Computed values

* MgZn3S3Se [R3m]: PBE+D3(BJ) mean electron mass 0.17 electron masses
* IrPtGe2 [Pmc21, #26], -2.4% (010) biaxial strain: DFT-PBE volume 16.0 Å³ per atom